| formula | system | method | remark | mean F-Zn ICOHP (added F bonded to 3 Zn) [eV] | mean F-Zn bond order ICOBI (added F bonded to 3 Zn) |
|---|---|---|---|---|---|
| HF-modified wurtzite ZnO(10-10) (4.5 molecules/nm² adsorbed on the clean surface) | surface area of 1.34 nm² per cell | r2SCAN+rVV10 | a rebuilt layer, which a real surface needn't reach; from a provisional projection | -1.19 | 0.13 |